r2SCAN with HSE06's shift predicts that amorphous C58Si42 at 2.795 g/cm³ (remark: a learned potential made the glass; this method failed a lab check: refractive index) has an index of refraction at 633 nm of 2.944.

r2SCAN with HSE06's shift predicts that B0.39H0.35N0.26 glass (2.630 g/cm3) (remark: a learned potential made the glass; this method failed a lab check: refractive index) has an index of refraction at 633 nm of 2.427.

r2SCAN with HSE06's shift predicts that In2O3-SiO2-SnO2-Ga2O3 glass (33.8 mol% SiO2, 19.1 mol% SnO2 and 4.4 mol% Ga2O3, balance In2O3) (remark: a learned potential made the glass) has an index of refraction at 633 nm of 1.945.

r2SCAN with HSE06's shift gives In2O3-Al2O3-MgO-SnO2 glass (22.6 mol% Al2O3, 19.4 mol% MgO and 19.4 mol% SnO2, balance In2O3) (remark: a learned potential made the glass) an index of refraction at 633 nm of 1.934.

r2SCAN with HSE06's shift gives amorphous In44Ge24Si19Sn13 oxide (remark: a learned potential made the glass) an index of refraction at 633 nm of 1.911.

r2SCAN with HSE06's shift gives GeO2-ZnO glass (40 mol% ZnO, balance GeO2) (remark: a learned potential made the glass) an index of refraction at 633 nm of 1.816.

r2SCAN with HSE06's shift gives In0.85Sn0.08Al0.07O1.54 glass (remark: a learned potential made the glass) an index of refraction at 633 nm of 2.108.

r2SCAN with HSE06's shift gives amorphous Zn31Al30In26Ga13 oxide (remark: a learned potential made the glass) an index of refraction at 633 nm of 1.910.

r2SCAN with HSE06's shift predicts that amorphous Sn73Zn27 oxide (remark: a learned potential made the glass) has an index of refraction at 633 nm of 2.076.

r2SCAN with HSE06's shift predicts that Si0.89C0.06N0.05 glass (2.272 g/cm3) (remark: a learned potential made the glass; this method failed a lab check: refractive index) has an index of refraction at 633 nm of 4.206.

r2SCAN with HSE06's shift gives amorphous In89Sn11 oxide (remark: a learned potential made the glass) an index of refraction at 633 nm of 2.144.

r2SCAN with HSE06's shift gives Si0.43N0.27C0.21H0.09 glass (2.811 g/cm3) (remark: a learned potential made the glass; this method failed a lab check: refractive index) an index of refraction at 633 nm of 2.386.

r2SCAN with HSE06's shift predicts that amorphous Si58N42 at 2.717 g/cm³ (remark: a learned potential made the glass; this method failed a lab check: refractive index) has an index of refraction at 633 nm of 2.947.

r2SCAN with HSE06's shift gives amorphous In47Zn32Si13Sn8 oxide (remark: a learned potential made the glass) an index of refraction at 633 nm of 2.010.

r2SCAN with HSE06's shift gives In2O3-SnO2-SiO2 glass (29 mol% In2O3 and 21.9 mol% SiO2, balance SnO2) (remark: a learned potential made the glass) an index of refraction at 633 nm of 2.001.

r2SCAN with HSE06's shift gives In2O3-GeO2 glass (45 mol% GeO2, balance In2O3) (remark: a learned potential made the glass) an index of refraction at 633 nm of 2.018.